Computed values

Within PBEsol, Cd at the Mg position in orthorhombic B4HfMg (#47) (substitution level 1/4) is found to have a DOS near EF (about ±0.4 eV) of 0.202 states/eV per atom. Within r2SCAN, a neutral Hf-on-Re antisite defect in trigonal HfReSi (#157) (27-atom cell, μi = μi(pure element)) is found to have an energy of formation of 1.6 eV. trigonal AsIn3Sb2(11-20) surface (#156) (4.5 Å thick) was studied in PBE (remark: doubtful: it includes the strain energy of another functional's geometry), where its E_surf equals 0.3 J/m^2. orthorhombic AlCuRu2 (#31) was studied in PBEsol, where its unit-cell edge length a equals 4.327 Å, its unit-cell parameter b equals 4.554 Å, its unit-cell parameter c equals 5.301 Å, its ρ equals 9.303 g/cm3, its average nearest-neighbor distance equals 2.585 Å and its min. internuclear distance equals 2.580 Å. cubic NbO (#221) was studied in r2SCAN, where its DOS near EF (about ±0.4 eV) equals 0.359 states/eV per atom. rhombohedral GaIn2O6Sc (#146) was studied in SevenNet-l3i5 (machine-learned potential), where its formation energy from the elements equals -2.1 eV atom⁻¹. Within PBE, rhombohedral Hf3N8Si3 (#146) is found to have a hole effective mass (harmonic mean over directions) of 1.589 m0. LiCuIn2Te4 (I-4) (under +2% of biaxial strain in the (001) plane) was studied in r2SCAN, where its theoretical width of the largest electronic gap close to EF equals 0.960 eV and its theoretical ε(lowest unoccupied) − ε(highest occupied) equals 0.960 eV. Within MACE-MPA-0 (machine-learned potential), monoclinic CoRh (#12) is found to have a softest optical mode frequency at q = 0 (negative if unstable) of 109.9 cm-1. rhombohedral As2BeGe (#160) was studied in PET-OMat-S (machine-learned potential), where its atomic volume equals 20 Å3/atom. trigonal CGe3(11-20) surface (#156) (5.5 Å thick) was studied in PBE (remark: doubtful), where its WF equals 4.3 eV. Cl at the Se position in rock-salt PbSe (substitution level 1/16) was studied in PET-MAD-S 1.6 (machine-learned potential), where its energy of substitution equals -0.3 eV. Within PBEsol, ScCu2InO4 (C2/m) (remark: without LO-TO splitting) is found to have a highest optical phonon frequency at Γ of 676 cm-1. tetragonal ordered Mg0.2Zn0.8O(1 1 0) surface (#139) (4.3 Å thick) was studied in r2SCAN+D3(BJ)-ATM, where its valence band maximum below the vacuum level equals 5.1 eV. Within PBE, monoclinic AgAl2Ni (#12) is found to have a min. internuclear distance of 2.532 Å. monoclinic CoFe2Ni(0 1 0) surface (#8) (7.5 Å thick) was studied in PBE, where its DOS near EF (about ±0.2 eV) equals 0.963 states/eV per atom, its spin polarisation in the vicinity of the Fermi level equals -68.58 % and its largest atomic spin magnetic moment equals 2.903 Bohr magnetons. Within r2SCAN, a 2D slab of ordered SnS0.5Se0.5 (remark: doubtful) is found to have a CBM depth below vacuum of 3.3 eV. Within SevenNet-l3i5+D3(BJ) (machine-learned potential), LuScNi2Sb2 (R3m) is found to have a softest optical mode frequency at q = 0 (negative if unstable) of 80.72 cm-1. Within PBEsol, m-HfO2(0 1 0) surface (5.2 Å thick) is found to have a valence band maximum below the vacuum level of 3.9 eV. Within r2SCAN, a neutral Sb-on-Ti antisite in TiSb2 (I4/mcm) (24-atom cell, Sb-rich) is found to have an energy of formation of 2.0 eV. Within LAK, GeSi7 (Pm) is found to have a theoretical width of the largest electronic gap close to EF of 0.904 eV and a theoretical ε(lowest unoccupied) − ε(highest occupied) of 0.904 eV. Within PBEsol, Fe at the Cr position in rhombohedral C2CrTi (#166) (substitution level 1/7) is found to have a unit-cell edge length a of 2.941 Å, a unit-cell parameter c of 14.31 Å, an average distance from the dopant site to its 6 nearest neighbors of 2.025 Å and a change in average atomic volume of -0.012 %. tetragonal ordered Al0.75In0.25(1 0 0) surface (#139) (8.4 Å thick) was studied in PBE, where its average nearest-neighbor distance equals 2.967 Å, its film thickness t from the outermost nuclear positions equals 7.176 Å and its min. internuclear distance equals 2.911 Å. Within PBEsol, Li at the Ni position in rhombohedral NiO (#166) (substitution level 1/14) (remark: doubtful) is found to have a net spin magnetization integrated over the cell of 1 Bohr magnetons. Within HSE06@PBE, a 2D slab of hexagonal BN (#187) (2-layer stack) (remark: doubtful) is found to have a valence band maximum below the vacuum level of 6.7 eV. A neutral interstitial O atom in monoclinic AlBN2 (#8) (supercell size: 32 atoms) was studied in rev-vdW-DF2, where its displacement d_max of the most displaced host atom equals 0.732 Å. N at the Se position (next to 3 Sn) in rhombohedral HfSe8Sn3 (#166) (substitution level 1/16) was studied in PBE (remark: doubtful), where its DOS near EF (about ±0.4 eV) equals 0.304 states/eV per atom. Within optB88-vdW, a neutral interstitial F atom in 2H epsilon-GaSe (supercell size: 32 atoms) (remark: doubtful) is found to have a net spin magnetization integrated over the cell of 0.222 Bohr magnetons and a largest atomic spin magnetic moment of 0.023 Bohr magnetons. Within PBEsol, LiNiOS (P3m1) is found to have a unit-cell edge length a of 3.005 Å and a unit-cell parameter c of 5.666 Å. A 2D slab of ordered Sn0.5Si0.5P was studied in PBE+D3(BJ) (remark: doubtful), where its valence band maximum below the vacuum level equals 5.5 eV. Within PBE, orthorhombic Ge6MoW2 (#21) is found to have a formation energy from the elements of 0.1 eV atom⁻¹. A 2D slab of monoclinic ordered Zr0.5Ti0.5SeTe (#6) (1 monolayer) was studied in LDA (remark: doubtful: it includes the strain energy of another functional's geometry), where its formation energy from the elements equals -1.0 eV atom⁻¹.